Computed values

BAlPSb in P-4m2
functional: WC
electronic DOS in a window of about ±0.4 eV centered on the Fermi energy: 0.155 states/eV per atom

Cu9Se8 in Fm-3m
functional: r²SCAN
electronic DOS in a window of about ±0.4 eV centered on the Fermi energy: 0.761 states/eV per atom

C6H10Te6 in C2, at 6 GPa
functional: optB86b-vdW
electronic DOS in a window of about ±0.4 eV centered on the Fermi energy: 0.168 states/eV per atom

Au8InSn2 in C2/m, -2.25% biaxial strain in the (001) plane
functional: mBEEF
electronic DOS in a window of about ±0.4 eV centered on the Fermi energy: 0.330 states/eV per atom